DFT results

Ag$_2$H$_2$F$_5$ [Immm]
functional: SevenNet-0 (machine-learned potential)
lowest optical phonon at the zone centre (negative if imaginary): 24.18 cm⁻¹

Ti3AlC2 [P63/mmc], Cl substituting for C, 1 in 16
functional: GGA-PBEsol
substitution energy: 1.22 eV